Computed values

| Crystal | Space group | Case | Method | Remark | ΔEf [eV] |
|---|---|---|---|---|---|
| Co4 Ir1 Ta1 | F-43m, #216 | neutral Ir-site vacancy, 24-site supercell, all Δμ = 0 relative to the elemental phases | LDA | doubtful: it includes the strain energy of another functional's geometry | 3.35 |
| LaRh2ZnSi | P4/nmm | neutral Si vacancy, 30-atom cell, from the pure elements | PBEsol | - | 3.58 |
| PtAgCuAl9 | P4mm | neutral Al-on-Pt antisite, 48-atom cell, from the pure elements | SevenNet-l3i5 (machine-learned potential) | - | 2.56 |
| Ag2 Au1 Pd5 | Pbam, #55 | neutral Ag-site vacancy, 32-site supercell, all Δμ = 0 relative to the elemental phases | PBEsol | - | 1.65 |
| Ag1 Ge4 La2 Pd3 | P-4m2, #115 | neutral Pd-site vacancy (4-fold site), 30-site supercell, all Δμ = 0 relative to the elemental phases | HSE06 | doubtful: it includes the strain energy of another functional's geometry | 2.18 |
| Pd3CuZn2 | P4/mmm | neutral Zn-on-Pd antisite (next to 4 Cu, 6 Pd and 4 Zn), 24-atom cell, from the pure elements | r2SCAN | - | 0.83 |
| Ba4PBiO | I4mm | neutral Bi-on-P antisite, 35-atom cell, from the pure elements | r2SCAN | - | 0.03 |
| CuMnSeTe | Cm | neutral Se vacancy, 32-atom cell, from the pure elements | r2SCAN | doubtful: it includes the strain energy of another functional's geometry | 2.58 |